DFT results

## ScNiCr₂O₆ (space group R3, #146)
LAK results
remark: not the ground state; doubtful: it includes the strain energy of another functional's geometry
formation energy: -2.50 eV atom⁻¹

## Hg₃Zn₃Se₄Te₂ (space group Cm, #8)
SG4 results
formation energy: -0.31 eV atom⁻¹

## TaNb₂C (space group Cmmm, #65)
RPA@r2SCAN results
remark: doubtful: it includes the strain energy of another functional's geometry
formation energy: -0.32 eV atom⁻¹

## BiVF₆ (space group R3̄, #148)
WC results
remark: doubtful: it relaxed to a cell whose proportions differ from the given one's by over 8%
formation energy: -2.67 eV atom⁻¹

## MoNi₂Ga (space group P4/mmm, #123)
LDA results
remark: doubtful: it includes the strain energy of another functional's geometry
formation energy: -0.21 eV atom⁻¹

## CsLaSeTe (space group R3m)
LDA results
remark: doubtful: it includes the strain energy of another functional's geometry
formation energy: -1.62 eV atom⁻¹

## FeAgCu₂ (space group I4̄m2, #119)
r2SCAN results
formation energy: 0.27 eV atom⁻¹

## CsPbGeO₃F (space group P6̄m2, #187)
AM05 results
remark: doubtful: it includes the strain energy of another functional's geometry
formation energy: -1.54 eV atom⁻¹

## BaSrHf2O6 (space group Fm-3m)
SevenNet-l3i5 (machine-learned potential) results
formation energy: -3.37 eV atom⁻¹

## InAlSe3 (space group Cmc21)
vdW-DF-cx results
remark: doubtful: it includes the strain energy of another functional's geometry
formation energy: -0.71 eV atom⁻¹

## C₆H₆IN (space group P2₁/m, #11)
PET-OMat-S+D3(BJ) (machine-learned potential) results
formation energy: -0.06 eV atom⁻¹

## Sn₂Ge₃Se₂Te₃ (space group Imm2, #44)
r2SCAN results
formation energy: -0.15 eV atom⁻¹